trigonal Ga5InN6 (P3m1) (-1% (0001) biaxial strain) was studied in r2SCAN+rVV10, where its volume equals 11.8 Å³ per atom.